compound  system  functional  remark  result
Si(001)-(2×1):H  reaction H* + H* → H2(g) (recombinative desorption) at neighbouring atoms of two dimers in one row (Ge-H and Ge-H), 2.36 nm² cell  transition-state theory on RPBE//r²SCAN+rVV10  r2SCAN+rVV10 missed its lab check on barriers  log10 of the rate constant of crossing the barrier in s⁻¹ (400 °C) 3.8; log10 of the rate constant of crossing the barrier in s⁻¹ (600 °C) 6.2; log10 of the rate constant of crossing the barrier in s⁻¹ (800 °C) 7.7; log10 of the rate constant of crossing the barrier in s⁻¹ (1000 °C) 8.8
AlN(10-10) with NH$_{2}$ on every surface Al and H on every surface N, one per atom  reaction N-H* + N-AlMe2* → (N)2AlMe* + CH4 (later ligand exchange; following N-H* + AlMe3 → N-AlMe2* + CH4; the grafted Al is bonded to one N and one NH2 of the surface), 0.93 nm² cell  transition-state theory on r²SCAN+rVV10  this method missed its lab check on barriers; a higher saddle may lie on the way; a lower path may exist  log10 of the rate constant of crossing the barrier in s⁻¹ (100 °C) -6.3; log10 of the rate constant of crossing the barrier in s⁻¹ (200 °C) -2.3; log10 of the rate constant of crossing the barrier in s⁻¹ (300 °C) 0.4; log10 of the rate constant of crossing the barrier in s⁻¹ (400 °C) 2.3
hydroxylated monoclinic HfO2(001), with 7.6 bridging OH per nm²  etch step *Hf + *OH + HF(g) + H2O(g) → *Hf-F + H2O(g) + H2O(g) (HF turning OH into H2O, with H2O as the proton's relay), 1.06 nm² cell  transition-state theory on ωB97M-V//r²SCAN+rVV10  not checked against measurements; a lower path may exist; the barrier may be largely the molecule's release from another site; the products lie above the transition state  log10 of the rate constant of crossing the barrier in s⁻¹ (from the adsorbed state, 25 °C) 10.7; log10 of the rate constant of crossing the barrier in s⁻¹ (from the adsorbed state, 250 °C) 11.8; log10 of the rate constant of crossing the barrier in s⁻¹ (from the adsorbed state, 600 °C) 12.3
H-covered Si(001)-2×1, strained by +1.5% in its plane  reaction Si2H6(g) + H* → SiH3* + SiH4(g) (exchange with a surface group; the molecule's Si atom gives one of its own H atoms to the leaving group, and takes the surface's) at a surface Si atom, 2.44 nm² cell  transition-state theory on ωB97M-V//r²SCAN+rVV10 with a CCSD(T) cluster correction  not checked against measurements  log10 of the rate constant of crossing the barrier in s⁻¹ (from the adsorbed state, 800 °C) 3.1; log10 of the rate constant of crossing the barrier in s⁻¹ (from the adsorbed state, 1000 °C) 4.6
amorphous SiO$_{2}$ surface with a coverage of 4.1 OH/nm²  etch step (*O)2SiF2 + HF(g) + iPrOH(g) → (*O)SiF3 + *OH + CH3(CH(CH3)(OH))(g) (HF breaking the Si-O back bond, with iPrOH as the proton's relay; once the site has reacted with 1 HF), at the Si that starts bonded to F at 1.57, F at 1.58, O at 1.60 and O at 1.61 Å, whose 1.61 Å bond breaks, 1.45 nm² cell  transition-state theory on r²SCAN+rVV10  this method missed its lab check on barriers; one patch of a glass that a learned potential made; one site of one small amorphous model; the products lie above the transition state; the surface is metastable, as it has a lower form  log10 of the rate constant of crossing the barrier in s⁻¹ (from the adsorbed state, 25 °C) 5.8; log10 of the rate constant of crossing the barrier in s⁻¹ (from the adsorbed state, 250 °C) 8.9; log10 of the rate constant of crossing the barrier in s⁻¹ (from the adsorbed state, 600 °C) 10.6
clean GaN (11-20) facet  reaction Zn (adatom) + Ga (top layer) → Zn (top layer) + Ga (adatom) (an adatom's exchange into the top layer), 1.14 nm² cell  transition-state theory on r²SCAN+rVV10  not checked against measurements  log10 of the rate constant of crossing the barrier in s⁻¹ (700 °C) 3.6; log10 of the rate constant of crossing the barrier in s⁻¹ (900 °C) 5.2; log10 of the rate constant of crossing the barrier in s⁻¹ (1100 °C) 6.4
otherwise clean Ge(001)-2×1, strained by −3.0% in its plane  reaction Cl* + H* → HCl(g) (recombinative desorption) at the two atoms of one dimer (Ge-Cl and Ge-H), 2.41 nm² cell  transition-state theory on HSE06-D3(BJ)//r²SCAN+rVV10  r2SCAN+rVV10 missed its lab check on barriers; the products lie above the transition state  log10 of the rate constant of crossing the barrier in s⁻¹ (300 °C) -0.9; log10 of the rate constant of crossing the barrier in s⁻¹ (400 °C) 1.2; log10 of the rate constant of crossing the barrier in s⁻¹ (500 °C) 2.8
amorphous Al$_{2}$O$_{3}$ with a surface OH concentration of 7.2 per nm²  reaction O-H* + HfCl4 → O-HfCl3* + HCl (first ligand exchange), 1.11 nm² cell  transition-state theory on ωB97M-V//r²SCAN+rVV10  r2SCAN+rVV10 missed its lab check on barriers; one patch of a glass that a learned potential made; other bonds change too; the products lie above the transition state; the saddle may be that of another motion  log10 of the rate constant of crossing the barrier in s⁻¹ (from the adsorbed state, 100 °C) 4.0; log10 of the rate constant of crossing the barrier in s⁻¹ (from the adsorbed state, 200 °C) 6.3; log10 of the rate constant of crossing the barrier in s⁻¹ (from the adsorbed state, 300 °C) 7.8; log10 of the rate constant of crossing the barrier in s⁻¹ (from the adsorbed state, 400 °C) 8.8
clean Si(001)-2×1, with one C atom in the nearest like top site that isn't bonded to the site  reaction GeH4(g) → GeH3* + H* (dissociative adsorption) at the two atoms of one dimer (bare Si and bare Si), 2.36 nm² cell  transition-state theory on HSE06-D3(BJ)//r²SCAN+rVV10  r2SCAN+rVV10 missed its lab check on barriers  log10 of the rate constant of crossing the barrier in s⁻¹ (from the adsorbed state, 800 °C) 10.9; log10 of the rate constant of crossing the barrier in s⁻¹ (from the adsorbed state, 1000 °C) 11.1
amorphous InGaZnO$_{4}$ with a surface OH concentration of 6.9 per nm²  reaction O-H* + O-W(NtBu)2(NMe2)* → (O)2W(NtBu)2* + HNMe2 (later ligand exchange; following O-H* + W(NtBu)2(NMe2)2 → O-W(NtBu)2(NMe2)* + HNMe2; the grafted W is bonded to one O and one OH of the surface), 1.16 nm² cell  transition-state theory on r²SCAN+rVV10  this method missed its lab check on barriers; one patch of a glass that a learned potential made  log10 of the rate constant of crossing the barrier in s⁻¹ (100 °C) 0.3; log10 of the rate constant of crossing the barrier in s⁻¹ (200 °C) 2.9; log10 of the rate constant of crossing the barrier in s⁻¹ (300 °C) 4.6; log10 of the rate constant of crossing the barrier in s⁻¹ (400 °C) 5.8
clean InAs (110) facet  reaction Sb (adatom) + As (top layer) → Sb (top layer) + As (adatom) (an adatom's exchange into the top layer), 1.57 nm² cell  transition-state theory on HSE06-D3(BJ)//r²SCAN+rVV10  not checked against measurements; a lower path may exist  log10 of the rate constant of crossing the barrier in s⁻¹ (400 °C) 5.6; log10 of the rate constant of crossing the barrier in s⁻¹ (550 °C) 6.8; log10 of the rate constant of crossing the barrier in s⁻¹ (700 °C) 7.6
β-Si3N4(0001) with 6.0 NH2 and 6.0 NH per nm²  reaction N-H* + HfCp(NMe2)3 → N-Hf(NMe2)3* + CpH (first ligand exchange), 1.50 nm² cell  transition-state theory on ωB97M-V//r²SCAN+rVV10  r2SCAN+rVV10 missed its lab check on barriers; a higher saddle may lie on the way  log10 of the rate constant of crossing the barrier in s⁻¹ (from the adsorbed state, 100 °C) -16.3; log10 of the rate constant of crossing the barrier in s⁻¹ (from the adsorbed state, 200 °C) -10.1; log10 of the rate constant of crossing the barrier in s⁻¹ (from the adsorbed state, 300 °C) -6.1; log10 of the rate constant of crossing the barrier in s⁻¹ (from the adsorbed state, 400 °C) -3.2
biaxially strained (−1.5%) clean Si(001)-(2×1)  reaction P (second layer) + Si (top layer) → P (top layer) + Si (second layer) (direct exchange between the top two layers; the two bonded atoms swap places directly, with no adatom or vacancy to help), 2.29 nm² cell  transition-state theory on HSE06-D3(BJ)//r²SCAN+rVV10  not checked against measurements; a higher saddle may lie on the way; its electronic state is in doubt  log10 of the rate constant of crossing the barrier in s⁻¹ (400 °C) 2.5; log10 of the rate constant of crossing the barrier in s⁻¹ (600 °C) 4.9; log10 of the rate constant of crossing the barrier in s⁻¹ (800 °C) 6.5; log10 of the rate constant of crossing the barrier in s⁻¹ (1000 °C) 7.6
bare Mo(110)  etch step CH3Cl(g) → CH3 (on 3 Mo) + Cl (on 3 Mo) (CH3Cl breaking its C-Cl bond), 1.12 nm² cell  transition-state theory on rev-vdW-DF2//r²SCAN+rVV10  not checked against measurements; its electronic state is in doubt  log10 of the rate constant of crossing the barrier in s⁻¹ (from the adsorbed state, 25 °C) 11.3
(-111)-oriented HfF$_{4}$ surface  ligand transfer F* + Hhfac → hfac* + HF, which hands hfac to a top Hf atom (originally bonded to 6 F), 1.78 nm² cell  transition-state theory on HSE06-D3(BJ)//r²SCAN+rVV10  r2SCAN+rVV10 missed its lab check on barriers  log10 of the rate constant of crossing the barrier in s⁻¹ (from the adsorbed state, 150 °C) 4.8; log10 of the rate constant of crossing the barrier in s⁻¹ (from the adsorbed state, 250 °C) 6.3; log10 of the rate constant of crossing the barrier in s⁻¹ (from the adsorbed state, 350 °C) 7.2
Pt(111) with a terrace Cl density of 0.9 per nm²  etch step *PtCl2 + *Cl → PtCl3(g) (the Pt is an adatom, and takes Cl from the terrace), 1.07 nm² cell  transition-state theory on RPBE//r²SCAN+rVV10  not checked against measurements; a higher saddle may lie on the way; its electronic state is in doubt; the products lie above the transition state  log10 of the rate constant of crossing the barrier in s⁻¹ (25 °C) 6.0; log10 of the rate constant of crossing the barrier in s⁻¹ (250 °C) 8.9; log10 of the rate constant of crossing the barrier in s⁻¹ (600 °C) 10.4